transition-state theory on r2SCAN+rVV10 run on TiN(111), with a full layer of O in the places of the next N, and H on one O in three, carrying the product of O-H* + Mo(MeCp)(CO)2(NO) → O-Mo(CO)2(NO)* + MeCpH, H2 adsorbed, 0.93 nm² cell, gas at 10 Pa (remark: not checked against measurements) finished: log10(equilibrium coverage) of the molecularly adsorbed species at 250 °C, as a fraction of sites and with reactions neglected = -7.6
r2SCAN+rVV10 run on a-HfO₂ with a surface OH coverage of 6.7 per nm², H2O adsorbed on a full inhibitor layer of isopropanol (bound by iPrOH + OH* → C3H7O* + H2O; 5.0 per nm²), 1.19 nm² cell (remark: one patch of a glass that a learned potential made) finished: Δμ_z of the cell on adsorption, with z along the outward normal and positive meaning positive end outward = -0.05 e Å, ΔZPE for adsorption = 0.12 eV, harmonic entropy change of adsorption, ΔS_ads(250 °C, 1 bar) = -155 J/(mol K)
transition-state theory on optB88-vdW//r2SCAN+rVV10 run on a-SiO₂ with a surface OH coverage of 4.1 per nm², reaction O-H* + HfCl4 → O-HfCl3* + HCl at a full inhibitor layer of phenol (bound by phenol + OH* → C6H5O* + H2O; 4.1 per nm²), less one molecule per cell,, 1.45 nm² cell, gas at 10 Pa (remark: not checked against measurements; one patch of a glass that a learned potential made; the slab has a lower form; with estimated vibrations) finished: Arrhenius activation energy of the surface reaction starting from the adsorbed state at 250 °C = 1.25 eV, log10 of the forward rate constant from the adsorbed state (s⁻¹) at 250 °C = -0.6, decadic logarithm of the reverse reaction rate constant, k in s⁻¹, at 250 °C = 7.5, log10 of the reaction probability at 250 °C = -10.9
rev-vdW-DF2//r2SCAN+rVV10 run on bare W(110) slab, tetrakis(ethylmethylamido)hafnium adsorbed on a full inhibitor layer of aniline (bound by aniline → C6H6N* + ½ H2; 2.7 per nm²), 1.48 nm² cell (remark: not checked against measurements) finished: molecular ΔE_ads (negative for binding) = -0.88 eV
r2SCAN+rVV10 run on bare Ru(101̄0) slab, inhibitor layer of (dimethylamino)trimethylsilane (bound by SiMe3(NMe2) → SiC5H14N* + ½ H2), 0.92 nm² cell (remark: this method missed its lab check on layers' densities and losses) finished: areal density at saturation (limit: no sites left, or further molecules bound more than 1.3 eV less strongly than the first) = 2.2 molecules per nm²
rev-vdW-DF2//r2SCAN+rVV10 run on bare Cu(111) slab, reaction HfCl4 → HfCl4* (between the inhibitors) at a full inhibitor layer of p-toluidine (bound by toluidine → C7H8N* + ½ H2; 4.0 per nm²), less one molecule per cell,, 1.48 nm² cell (remark: not checked against measurements; the inhibitors move aside, over an unknown barrier) finished: reaction energy from the separated reactants to the adsorbed products = -1.48 eV